Calculated properties

Crystal; Space group; experiment; Theory; Magnetic moment [μB per atom]
Fe5Si3; P63/mcm; saturation moment per atom = 0.606 μB (D8_8 (Mn5Si3 type), 0 K); DFT (r2SCAN); 0.00